At the DFT-r2SCAN level, HfIrH in Cmcm (nonmagnetic calculation) shows a formation energy per atom of -0.65 eV/atom. According to DFT-PBE, RbSrBi in P4/nmm has a formation energy per atom of -0.69 eV/atom. According to DFT-r2SCAN, Sc2Ni3Be in P63/mmc has a formation energy per atom of -0.48 eV/atom. According to DFT-PBEsol, Y6FeTe2 in P-62m has a formation energy per atom of -0.67 eV/atom. According to r²SCAN+D4, PtCOCl2 in P21/c has a formation energy per atom of -0.69 eV/atom. According to DFT-r2SCAN, Sr2CuF6 in Cmce has a formation energy per atom of -3.45 eV/atom. According to r²SCAN+rVV10, Cs2GdCl5 in Cmcm has a formation energy per atom of -2.55 eV/atom. According to r²SCAN+rVV10, Rb3Ag3Sb2 in R-3m has a formation energy per atom of -0.39 eV/atom. According to r²SCAN+rVV10, La4C2I5 in C2/m has a formation energy per atom of -1.39 eV/atom. According to r²SCAN+D4, silver monoiodide-IV has a formation energy per atom of -0.28 eV/atom. In experiments on AgI (phase not stated), the formation enthalpy is -62.38 kJ/mol, or -0.3233 eV/atom (298 K). According to DFT-PBE, Lu3Ir2Ge3 in Cmcm has a formation energy per atom of -0.88 eV/atom. According to DFT-r2SCAN, silver metaniobate in Cmcm has a formation energy per atom of -2.07 eV/atom. According to DFT-HSE06, CoFeO(AsO4) in C2/c has a formation energy per atom of -1.51 eV/atom. According to DFT-PBE, Dy2Pt2In in P4/mbm has a formation energy per atom of -1.09 eV/atom. According to DFT-PBE, Rb2LuBr4Cl in Cmcm has a formation energy per atom of -1.91 eV/atom. At the DFT-HSE06 level, dilithium tungstate in I-42d shows a formation energy per atom of -2.26 eV/atom. As measured, Li2WO4 (hexagonal, R-3) has a formation enthalpy of -1603.7 kJ/mol (298 K).